cubic antiperovskite Ca3GeO | r²SCAN+SOC (remark: The undoped crystal's own electrons and holes change the coefficient by 10 μV/K or more up to 10¹⁹ per cm³ at 600 K and up to 10¹⁹ at 900 K, and the second set's often at heavier doping and lower temperature too. Those values hang on the gap, and on giving electrons and holes the same relaxation time. r2SCAN usually makes a gap too narrow. HSE06 gives these bands a gap of 0.44 eV) | S_undoped(300 K) with DOS scattering 90 μV/K | S_undoped(600 K) with DOS scattering 59 μV/K | S_undoped(900 K) with DOS scattering 48 μV/K
RuNbO4 [I41md] | DFT-r2SCAN | rms atomic displacement of ruthenium per Cartesian direction at 298 K 0.053 Å | rms atomic displacement of niobium per Cartesian direction at 298 K 0.065 Å | rms atomic displacement of oxygen per Cartesian direction at 298 K 0.073 Å